Simulation summary

[r2SCAN+rVV10] Rb3Ba2NpTe6 (C2/m, #12): electron density-of-states effective mass = 2.5 m0, effective density of states for electrons at T = 300 K = 1e+20 per cm³, separation between the lowest conduction band and the next one of the same spin = 0.03 eV, mh = 3.7 m0, mh* (DOS) = 4.7 m0, Nv at 300 K = 2.5e+20 per cm³